## ZnSmGe (P6_3/mmc)
r2SCAN results
phonon-limited resistivity at 300 K along the best direction in r2SCAN: 31.57 μΩ cm

## MgCa3H2 (Cmcm)
r2SCAN results
phonon-limited resistivity at 300 K along the best direction in r2SCAN: 16.42 μΩ cm

## ScRu4Sn3 (I4/mmm)
r2SCAN results
phonon-limited resistivity at 300 K along the best direction in r2SCAN: 4.80 μΩ cm
ratio of the highest to the lowest resistivity by direction in r2SCAN: 1.21
phonon-limited resistivity at 77 K by Ziman's formula in r2SCAN: 0.70 μΩ cm
rise of the phonon-limited resistivity with temperature at 300 K in r2SCAN: 0.369 % per K
Drude lifetime of the electrons at 300 K in r2SCAN: 57.7 fs
plasma energy in r2SCAN: 4.08 eV

## InNb8C4 (C2/m)
r2SCAN results
phonon-limited resistivity at 300 K along the best direction in r2SCAN: 43.03 μΩ cm

## GaTi2Ge3 (Amm2)
r2SCAN results
phonon-limited resistivity at 300 K along the best direction in r2SCAN: 13.31 μΩ cm
ratio of the highest to the lowest resistivity by direction in r2SCAN: 2.98
phonon-limited resistivity at 77 K by Ziman's formula in r2SCAN: 2.61 μΩ cm
rise of the phonon-limited resistivity with temperature at 300 K in r2SCAN: 0.381 % per K
Drude lifetime of the electrons at 300 K in r2SCAN: 18.9 fs
plasma energy in r2SCAN: 3.42 eV

## TaZrC2 (R-3m)
r2SCAN results
phonon-limited resistivity at 300 K along the best direction in r2SCAN: 15.88 μΩ cm

## CsCl-type LiAg (Pm-3m)
r2SCAN results
phonon-limited resistivity at 300 K along the best direction in r2SCAN: 7.64 μΩ cm

## InIrSc2 (Fm-3m)
r2SCAN results
phonon-limited resistivity at 300 K along the best direction in r2SCAN: 48.16 μΩ cm
ratio of the highest to the lowest resistivity by direction in r2SCAN: 1.00
phonon-limited resistivity at 77 K by Ziman's formula in r2SCAN: 10.59 μΩ cm
rise of the phonon-limited resistivity with temperature at 300 K: 0.344 % per K
Drude lifetime of the electrons at 300 K in r2SCAN: 6.8 fs
plasma energy in r2SCAN: 3.85 eV

## Al3PtY3Ge2 (P-62m)
r2SCAN results
phonon-limited resistivity at 300 K along the best direction in r2SCAN: 70.39 μΩ cm
ratio of the highest to the lowest resistivity by direction in r2SCAN: 1.36
phonon-limited resistivity at 77 K by Ziman's formula in r2SCAN: 12.00 μΩ cm
rise of the phonon-limited resistivity with temperature at 300 K in r2SCAN: 0.364 % per K
Drude lifetime of the electrons at 300 K in r2SCAN: 6.4 fs
plasma energy in r2SCAN: 3.15 eV

## Pt2LaB (P6_222)
r2SCAN results
phonon-limited resistivity at 300 K along the best direction in r2SCAN: 35.75 μΩ cm

## Nd4SbTe3 (I4/mmm)
r2SCAN results
phonon-limited resistivity at 300 K along the best direction in r2SCAN: 28.33 μΩ cm

## InHf2C MAX phase
r2SCAN results
phonon-limited resistivity at 300 K along the best direction in r2SCAN: 9.14 μΩ cm
ratio of the highest to the lowest resistivity by direction in r2SCAN: 4.99
phonon-limited resistivity at 77 K by Ziman's formula in r2SCAN: 1.91 μΩ cm
rise of the phonon-limited resistivity with temperature at 300 K in r2SCAN: 0.385 % per K
Drude lifetime of the electrons at 300 K in r2SCAN: 22.3 fs
plasma energy in r2SCAN: 4.19 eV

## PtScSi2 (Pnma)
r2SCAN results
phonon-limited resistivity at 300 K along the best direction in r2SCAN: 25.94 μΩ cm
ratio of the highest to the lowest resistivity by direction in r2SCAN: 3.13
phonon-limited resistivity at 77 K by Ziman's formula in r2SCAN: 5.91 μΩ cm
rise of the phonon-limited resistivity with temperature at 300 K in r2SCAN: 0.381 % per K
Drude lifetime of the electrons at 300 K in r2SCAN: 8.7 fs
plasma energy in r2SCAN: 3.52 eV

## TaZr3C4 (Pm-3m)
r2SCAN results
phonon-limited resistivity at 300 K along the best direction in r2SCAN: 20.36 μΩ cm

## Zr5Y3O3N4 (R3m)
r2SCAN results
phonon-limited resistivity at 300 K along the best direction in r2SCAN: 48.96 μΩ cm
ratio of the highest to the lowest resistivity by direction in r2SCAN: 4.58
phonon-limited resistivity at 77 K by Ziman's formula in r2SCAN: 7.39 μΩ cm
rise of the phonon-limited resistivity with temperature at 300 K: 0.401 % per K
Drude lifetime of the electrons at 300 K in r2SCAN: 6.1 fs
plasma energy in r2SCAN: 3.48 eV

## NiPt3Si4 (P21/m)
r2SCAN results
phonon-limited resistivity at 300 K along the best direction in r2SCAN: 19.97 μΩ cm